First-principles data

Ru(0001) with adsorbed O<sub>2</sub> and no other surface species or termination layer, 0.99 intact molecules per nm² / r2SCAN+rVV10 (remark: a lower site may have been missed; at best metastable, as a reacted form is lower in r2SCAN+rVV10) / closest bonding distance of adsorbate O to surface Ru 1.95 Å / maximum adsorption-induced O–O bond length change 0.264 Å